Computed values

crystal & symmetry & theory & polarization switching barrier [meV per atom] \\
\hline
Bi2FeInO6 & Pc & r²SCAN+U, an upper bound & 68.8 \\